Simulation summary

Task: estimate the binary-encounter-Bethe (BEB) theory on Hartree-Fock orbitals with an ωB97M-V threshold result for gaseous NbF5(NMe3) (name: pentafluoro(trimethylamine)niobium) (remark: not checked against measurements).
Answer: peak total electron-impact ionization cross section 16.9 Å² and electron energy at the peak of the ionization cross section 102 eV

Q: What does r²SCAN with HSE06 band edges give for interstitial Si in cubic Sc2O3 (space group Ia-3) (remark: a lower state may be missing; a charge may not be stable; the host's gap may be too narrow)?
A: The transition level above valence band (+1/0) is 4.50 eV and the transition level below conduction band (+1/0) is 1.19 eV.

Task: estimate the rev-vdW-DF2 result for the RuH2(PF3) adsorbate on the Al/Ru-terminated RuAl(110) facet (remark: a ligand is bound by another atom than usual; some starts fell apart, so it may be short-lived).
Answer: net Bader charge on the adsorbate -0.73 e, work function change on adsorption (one adsorbate per 1.01 nm²) 0.06 eV and highest harmonic wavenumber of the adsorbate 1471 cm-1

Task: estimate the ωB97X-D3(BJ) result for the saddle point for the gas-phase W(OH)2Br3 + H2O → W(OH)3Br2 + HBr protonolysis reaction (doublet path).
Answer: W-Br distance (breaking bond) 2.80 Å, W-Br Mayer bond order (breaking bond) 0.41, H-O distance (breaking bond) 1.43 Å, H-O Mayer bond order (breaking bond) 0.20, W-O distance (forming bond) 1.98 Å and W-O Mayer bond order (forming bond) 0.85